DFT results

## TlYSe4 (space group P4/nbm)
r²SCAN results
magnetization M: 0.00 μ_B/atom

## trigonal Zn₃CuLuTe₅ (space group P3m1)
r²SCAN results
magnetization M: 0.00 μ_B/atom

## paraelectric SbSI (space group Pnma)
r2SCAN+D4 results
magnetization M: 0.00 μ_B/atom

## PdTl4Pb3 (space group I4/m)
r²SCAN results
magnetization M: 0.00 μ_B/atom

## trigonal Mg₃La₂Sb₄ (space group P3̄m1)
r2SCAN+rVV10 results
magnetization M: 0.00 μ_B/atom

## tetragonal ZnPt₃Sc₂ (space group P4/mmm)
r²SCAN results
magnetization M: 0.00 μ_B/atom

## rhombohedral RhPt₂Te₄ (space group R3̄m)
r2SCAN+rVV10 results
magnetization M: 0.00 μ_B/atom

## triclinic BiCaSrS₄ (space group P1̄)
r2SCAN+rVV10 results
magnetization M: 0.00 μ_B/atom

## trigonal SnPd₂AgSe₄ (space group P3̄m1)
r²SCAN results
magnetization M: 0.00 μ_B/atom

## monoclinic TaAgS₃ (space group C2/m)
r²SCAN results
magnetization M: 0.00 μ_B/atom

## monoclinic AlRb₆Sb₃ (space group P2₁/m)
r2SCAN+rVV10 results
magnetization M: 0.00 μ_B/atom

## CuHgSCl (space group Pbam)
r2SCAN+rVV10 results
magnetization M: 0.00 μ_B/atom

## orthorhombic MnLi₂S₂ (space group I2₁2₁2₁)
PBEsol results
magnetization M: 0.00 μ_B/atom

## rhombohedral Sn₂SrAs₂ (space group R3̄m)
r2SCAN+rVV10 results
magnetization M: 0.00 μ_B/atom

## tetragonal RuOF₃ (space group I4/m)
r2SCAN+rVV10 results
magnetization M: 0.00 μ_B/atom

## rhombohedral IrNiPb₂O₆ (space group R3m)
PBE results
magnetization M: 0.00 μ_B/atom

## NaAg2TaS4 (space group I-42m)
r2SCAN+rVV10 results
magnetization M: 0.00 μ_B/atom

## Cs2PdI6 (space group I4/mmm)
r²SCAN results
magnetization M: 0.00 μ_B/atom

## Cs3CuO3 (space group C2/m)
r2SCAN+rVV10 results
remark: the magnetic order is undecided
magnetization M: 0.29 μ_B/atom

## Sr2CoO4 (space group P21)
r²SCAN results
magnetization M: 0.00 μ_B/atom

## (H3O)Cl5 (space group Pmn21)
r2SCAN+D4 results
magnetization M: 0.00 μ_B/atom

## monoclinic SnTaK₃As₄ (space group P2₁)
r²SCAN results
magnetization M: 0.00 μ_B/atom

## tetragonal TiScGe (space group P4/nmm)
r²SCAN results
magnetization M: 0.18 μ_B/atom

## tetragonal CoNiO₂ (space group P4/mmm)
r2SCAN+U+rVV10 results
magnetization M: 0.00 μ_B/atom

## tetragonal Au₂K (space group I4/mmm)
PBE results
magnetization M: 0.00 μ_B/atom

## rhombohedral K₃As₁₁ (space group R3)
r2SCAN+rVV10 results
magnetization M: 0.00 μ_B/atom

## orthorhombic ZrHfS₄ (space group Imma)
r2SCAN+rVV10 results
magnetization M: 0.00 μ_B/atom

## tetragonal lanthanum trifluoride (LaF₃) (space group I4/mmm)
r²SCAN results
magnetization M: 0.00 μ_B/atom

## tetragonal ferrous oxide (FeO) (space group I4₁md)
r2SCAN+U results
magnetization M: 0.00 μ_B/atom

## hexagonal GaBa₃Li₅ (space group P6̄2m)
r2SCAN+rVV10 results
magnetization M: 0.00 μ_B/atom

## hexagonal RuFe₃Li₂O₈ (space group P6₃mc)
r2SCAN+U results
magnetization M: 0.86 μ_B/atom

## hexagonal Be₂Co₃B₄ (space group P6/mmm)
r²SCAN results
magnetization M: 0.30 μ_B/atom